Computed values

Q: What does DFT-LDA give for a perovskite cell of 8 SrHfO₃ units with co-substitution of 1 Sr by Na and 1 O by F (cell relaxed to zero stress, most favorable configuration found, in space group Pm, pseudocubic coordinate system with a ≤ b ≤ c) (remark: the same calculation in r2SCAN+rVV10 missed its lab check)?
A: The wavenumber of the soft transverse optical phonon polarised along a is 189 cm^-1, the soft-mode frequency along the b axis is 134 cm^-1, the soft TO mode frequency for E ∥ c is 229 cm^-1, the fractional soft-mode contribution to ε_ion along a is 0.15, the fraction of the b-axis ionic permittivity due to the soft mode is 0.19 and the soft-mode share of the c-axis lattice permittivity is 0.13.

Q: What does GGA-PBEsol give for perovskite CaTiO3 with 1 Sc for Ti and 1 Ta for Ti in 8 formula units (lowest arrangement found, stress-free, space group P1, pseudocubic axes a ≤ b ≤ c) (remark: the same calculation in r2SCAN+rVV10 missed its lab check; functionals disagree on how polar it is; the cell is polar, so this may be a frozen ferroelectric's response)?
A: The wavenumber of the soft transverse optical phonon polarised along a is 81 cm^-1, the soft-mode frequency along the b axis is 82 cm^-1, the soft TO mode frequency for E ∥ c is 81 cm^-1, the fractional soft-mode contribution to ε_ion along a is 0.21, the fraction of the b-axis ionic permittivity due to the soft mode is 0.11 and the soft-mode share of the c-axis lattice permittivity is 0.26.

Q: What does DFT-LDA give for rock-salt MgO with 8 Be for Mg in 16 formula units (lowest arrangement found, stress-free, space group I41/a, pseudocubic axes a ≤ b ≤ c) (remark: the same calculation in r2SCAN+rVV10 missed its lab check; the rock-salt cell is probably only metastable; the rock-salt cell is far from its ideal form)?
A: The wavenumber of the soft transverse optical phonon polarised along a is 127 cm^-1, the soft-mode frequency along the b axis is 205 cm^-1, the soft TO mode frequency for E ∥ c is 205 cm^-1, the fractional soft-mode contribution to ε_ion along a is 0.27, the fraction of the b-axis ionic permittivity due to the soft mode is 0.11 and the soft-mode share of the c-axis lattice permittivity is 0.11.

Q: What does r²SCAN+rVV10 give for a B1-MgO/B1-BeO (001) superlattice (2 and 1 cation planes in turn, stress-free, space group Cm, pseudocubic axes a ≤ b) (remark: this method missed its lab check; the rock-salt cell is probably only metastable; functionals give different forms of the rock-salt cell; functionals disagree on how polar it is)?
A: The wavenumber of the soft transverse optical phonon polarised along a is 441 cm^-1, the soft-mode frequency along the b axis is 441 cm^-1, the soft TO mode frequency for E ∥ c is 343 cm^-1, the fractional soft-mode contribution to ε_ion along a is 0.14, the fraction of the b-axis ionic permittivity due to the soft mode is 0.14 and the soft-mode share of the c-axis lattice permittivity is 0.36.

Q: What does GGA-PBEsol give for a (111) superlattice of perovskite CaTiO3 and CaZrO3 (3 and 1 cation planes in turn, stress-free, space group P21/c, pseudocubic axes a ≤ b ≤ c) (remark: the same calculation in r2SCAN+rVV10 missed its lab check)?
A: The wavenumber of the soft transverse optical phonon polarised along a is 95 cm^-1, the soft-mode frequency along the b axis is 86 cm^-1, the soft TO mode frequency for E ∥ c is 86 cm^-1, the fractional soft-mode contribution to ε_ion along a is 0.21, the fraction of the b-axis ionic permittivity due to the soft mode is 0.15 and the soft-mode share of the c-axis lattice permittivity is 0.15.

Q: What does GGA-PBEsol give for Sn-alloyed SrHfO₃ perovskite with 2 Sn on the Hf sublattice per 8 formula units (single quasirandom supercell, fully relaxed at zero pressure, P21/m phase, pseudocubic lattice parameters a ≤ b ≤ c) (remark: the same calculation in r2SCAN+rVV10 missed its lab check)?
A: The wavenumber of the soft transverse optical phonon polarised along a is 131 cm^-1, the soft-mode frequency along the b axis is 134 cm^-1, the soft TO mode frequency for E ∥ c is 134 cm^-1, the fractional soft-mode contribution to ε_ion along a is 0.22, the fraction of the b-axis ionic permittivity due to the soft mode is 0.14 and the soft-mode share of the c-axis lattice permittivity is 0.11.

Q: What does GGA-PBEsol give for a (001)-oriented anatase TiO₂/SnO₂ superlattice (5/1 cation monolayers per period, unstressed, I-4m2 phase, axes as in the undistorted anatase cell, a ≤ b) (remark: the same calculation in r2SCAN+rVV10 missed its lab check)?
A: The wavenumber of the soft transverse optical phonon polarised along a is 107 cm^-1, the soft-mode frequency along the b axis is 107 cm^-1, the soft TO mode frequency for E ∥ c is 348 cm^-1, the fractional soft-mode contribution to ε_ion along a is 0.14, the fraction of the b-axis ionic permittivity due to the soft mode is 0.14 and the soft-mode share of the c-axis lattice permittivity is 0.38.

Task: estimate the GGA-PBEsol result for Zr-alloyed PbTiO₃ perovskite with 4 Zr on the Ti sublattice per 8 formula units (Cc structure, single quasi-random supercell, no applied stress, pseudo-cubic axes a, b, c from shortest to longest) (remark: the same calculation in r2SCAN+rVV10 missed its lab check; the cell is polar, so this may be a frozen ferroelectric's response).
Answer: wavenumber of the soft transverse optical phonon polarised along a 59 cm^-1, soft-mode frequency along the b axis 76 cm^-1, soft TO mode frequency for E ∥ c 76 cm^-1, fractional soft-mode contribution to ε_ion along a 0.53, fraction of the b-axis ionic permittivity due to the soft mode 0.31 and soft-mode share of the c-axis lattice permittivity 0.31